First-principles data

At the PBEsol level, Pb substituting for In in InAl2As3 (Cc) (1 in 8) (remark: doubtful) shows a ΔE_sub of 1.27 eV.
According to r2SCAN, Mg7Ga4 (P-6m2, #187) has a lattice parameter a of 8.861 Å and a cell length c of 3.240 Å.
According to r2SCAN+SOC, the point defect Pd_Sc (q = 0) in ScPtPd2 (P4/mmm, #123) (32-site supercell) has a near-Fermi-level density of states (DOS, window half-width ≈ 0.4 eV) of 0.762 states/eV per atom.
At the HSE12 level, the MgH2OCl2 (0 0 1) surface (Pnma, #62) (film thickness 11.3 Å) shows a calculated Eg (direct) of 4.167 eV.
At the r2SCAN+SOC level, the point defect Zr_Ba in Ba2SrInO (P4/mmm, #123) (substitution level 1/12) shows a near-Fermi-level density of states (DOS, window half-width ≈ 0.4 eV) of 0.547 states/eV per atom.
At the PBEsol level, the point defect Mg_Pd in CsCl-type PdCu (doped with 25% magnesium) shows a near-Fermi-level density of states (DOS, window half-width ≈ 0.4 eV) of 0.337 states/eV per atom.
According to SOGGA, RhCo (P-3m1, #164) has a near-Fermi-level density of states (DOS, window half-width ≈ 0.2 eV) of 1.317 states/eV per atom, a DOS spin polarization near EF of -19.87 % and a maximum local spin moment of 1.710 Bohr magnetons.
According to r2SCAN, the RbAu2AsS4 (0 0 1) surface (I222, #23) (film thickness 8.6 Å) has a surface formation energy of 0.14 J/m2.
According to vdW-DF3-opt1, the (001) surface of Sn3AsTe2 (C2/m) (13.1 Å film) has a near-Fermi-level density of states (DOS, window half-width ≈ 0.2 eV) of 0.432 states/eV per atom.
At the r2SCAN level, the point defect Cd_Al in Rh2O3(II)-type Al2O3 (substitution level 1/16) shows a net magnetic moment of the simulation cell (spin only) of 1 Bohr magnetons and a maximum local spin moment of 0.208 Bohr magnetons.
According to r2SCAN+SOC, the Ti3TaRu2 (1 1 0) surface (P4/mmm, #123) (film thickness 6.5 Å) has a surface formation energy of 2.56 J/m2.
At the HSE06 level, the point defect V_Co (q = 0) (8-fold site) in Ti2Co4Al3 (P-3m1, #164) (36-site supercell) shows a near-Fermi-level density of states (DOS, window half-width ≈ 0.4 eV) of 0.240 states/eV per atom, a DOS spin polarization near EF of 62.21 %, a net magnetic moment of the simulation cell (spin only) of 17 Bohr magnetons and a maximum local spin moment of 1.669 Bohr magnetons.
At the r2SCAN+rVV10 level, NbWCo4 (F-43m, #216) shows a near-Fermi-level density of states (DOS, window half-width ≈ 0.4 eV) of 1.020 states/eV per atom, a DOS spin polarization near EF of -16.02 % and a maximum local spin moment of 1.771 Bohr magnetons.
According to SevenNet-0 (machine-learned potential), SrAgTaS4 (P21/m, #11) (remark: doubtful: it relaxed to a cell whose proportions differ from the given one's by over 8%) has a cell volume per atom of 28.0 A^3/atom.
According to r2SCAN, Hf3TiS8 (R-3m) has a theoretical density of 5.244 g/cm3, a mean distance to the closest neighbouring atom of 2.489 Å, a lattice parameter a of 7.285 Å, a cell length c of 17.36 Å, an avg. distance from Ti to its 6 NNs of 2.455 Å and an avg. distance from Hf to its 6 NNs of 2.536 Å.
At the HSE06 level, the point defect Ta_Zr (13-fold site) in Zr6RuBi2 (P31m, #157) (substitution level 1/18) (remark: doubtful: the cell isn't fully relaxed) shows a near-Fermi-level density of states (DOS, window half-width ≈ 0.4 eV) of 0.620 states/eV per atom.
At the WC level, the (001) surface of V3Ru (Cmcm) (4.2 Å film) (remark: doubtful: it includes the strain energy of another functional's geometry) shows a surface formation energy of 3.13 J/m2.
At the r2SCAN level, Cu4In5Sn3 (I-42m, #121) shows a formation energy of -0.03 eV per atom.
At the PBEsol level, YMn3Ga4O12 (Im-3, #204) (remark: not the ground state) shows a cell volume per atom of 9.9 A^3/atom.
At the PBEsol level, Mg3RuPd2In3 (P-62m) shows a Debye temperature (elastic) of 276.7 K.
At the r2SCAN+D4 level, In substituting for Zn (site 4 of 4) in Cd4Zn4Se7Te (Pm) (1 in 8) (remark: doubtful: the moment doesn't fit the electron count, so bands are partly filled on this k-mesh) shows a net magnetic moment of the simulation cell (spin only) of 0.661 Bohr magnetons and a maximum local spin moment of 0.144 Bohr magnetons.
At the r2SCAN level, the point defect Re_Mg in wurtzite MgTe (P63mc, #186) (substitution level 1/24) shows a lattice parameter a of 4.572 Å, a cell length c of 7.460 Å, an average distance from the dopant site to its 4 nearest neighbors of 2.772 Å and a ΔV_atom/V_atom of -0.128 %.
According to r2SCAN, Al5AsTeSe3 (Imm2) has a cell volume per atom of 20.9 A^3/atom.
At the r2SCAN level, the point defect Te_As (site 2 of 2) in In7P3As4 (R3, #146) (substitution level 1/8) (remark: doubtful) shows a ΔE_sub of 0.43 eV.
According to HSE06, the point defect Se_Te (q = 0) in a sheet of ordered ZrSe1.5Te0.5 (36-site supercell) has a calculated widest gap in the density of states around EF of 0.753 eV and a calculated gap between the highest occupied and lowest unoccupied levels of 0.753 eV.
According to BLYP, the CsMoO3 (1 1 0) surface (P21/m, #11) (film thickness 8.0 Å) has a calculated energy gap of 0.76 eV.
According to SG4, Zr2Nb5C3 (R-3m, #166) has a near-Fermi-level density of states (DOS, window half-width ≈ 0.4 eV) of 0.793 states/eV per atom.
According to r2SCAN, the point defect Si_C (site 4 of 4) in ordered TiTa0.75Nb0.25C2 (P-1, #2) (substitution level 1/16) has a ΔE_sub of 3.72 eV.
According to LDA, the point defect W_i (q = 0) in YWN3 (Cmcm, #63) (30-atom simulation cell, with respect to the elemental phases) (remark: doubtful: it includes the strain energy of another functional's geometry) has an E_form of 3.42 eV.
According to HSE06, Hf5ZrO6 (P-6, #174) has a formation energy of -2.68 eV per atom.
At the WC level, the BaTeS3 (0 0 1) surface (Pnma, #62) (film thickness 16.5 Å) shows an EA of 2.78 eV.
At the r2SCAN level, the NbW8 (1 0 0) surface (I4/mmm, #139) (film thickness 9.5 Å) shows a surface formation energy of 4.29 J/m2.